DFT results

According to DFT-HSE06, BaAu2SiSe4 (No. 23) has a hole conductivity effective mass (directional harmonic mean) of 0.457 m0.

According to DFT-PBEsol, Zn2SiTe4 (No. 121) has a hole conductivity effective mass (directional harmonic mean) of 0.265 m0, a Hill-averaged shear modulus G_H of 18.84 GPa, a Hill Young's modulus E_H of 47.49 GPa, an elastic stiffness coefficient c11 of 52.02 GPa, an elastic stiffness coefficient c12 of 15.92 GPa and an elastic stiffness coefficient c13 of 28.61 GPa.

At the DFT (LDA) level, HgInCl (No. 216) shows a hole conductivity effective mass (directional harmonic mean) of 0.185 m0.

According to DFT-PBEsol, IrSnS (No. 14) (remark: doubtful) has a hole conductivity effective mass (directional harmonic mean) of 0.360 m0.

At the GAM level, Mg2LaTaSe6 (No. 148) shows a hole conductivity effective mass (directional harmonic mean) of 0.332 m0, a Hill-averaged shear modulus G_H of 23.82 GPa, a Hill Young's modulus E_H of 60.76 GPa, an elastic stiffness coefficient c11 of 69.86 GPa and an elastic stiffness coefficient c12 of 27.44 GPa.

At the mTASK level, NaInRuH6 (P312) (remark: doubtful) shows a hole conductivity effective mass (directional harmonic mean) of 3.111 m0.

At the AK13 level, RbKCdO2 (No. 107) (remark: doubtful) shows a hole conductivity effective mass (directional harmonic mean) of 2.941 m0.

According to LDA+U, Na3VO8 (I-42m) (remark: doubtful) has a hole conductivity effective mass (directional harmonic mean) of 3.479 m0.

According to DFT-PBEsol, K2WO2F4 (No. 12) (remark: doubtful) has a hole conductivity effective mass (directional harmonic mean) of 5.946 m0.

At the SOGGA level, AGGS (No. 82) shows a hole conductivity effective mass (directional harmonic mean) of 1.402 m0.

According to r2SCAN+rVV10, Cd3Zn4S7 (No. 160) has a hole conductivity effective mass (directional harmonic mean) of 0.543 m0.

At the HISS level, Li2Na2HfTe4 (No. 21) (remark: doubtful) shows a hole conductivity effective mass (directional harmonic mean) of 2.778 m0.

At the GAM level, MgPbSSe (No. 12) shows a hole conductivity effective mass (directional harmonic mean) of 0.829 m0.

At the DFT (LDA) level, ordered Mg0.5CdZn0.5SO (No. 6) shows a hole conductivity effective mass (directional harmonic mean) of 0.431 m0 and a ΔH_mix relative to MgCd2ZnO4 (Pm) and MgCd2ZnS4 (Pm) of 2.877 meV/atom.

At the DFT-r2SCAN level, Ca2In4SO7 (No. 160) shows a hole conductivity effective mass (directional harmonic mean) of 0.975 m0, a highest Γ-point phonon frequency of the simulation cell of 571.7 1/cm and a ΔH_mix relative to CaIn2O4 (Fd-3m) and CaIn2S4 (Fd-3m) of 47.28 meV/atom.

At the DFT-PBEsol level, Na2WO2F4 (C2/m) (remark: doubtful) shows a hole conductivity effective mass (directional harmonic mean) of 2.738 m0.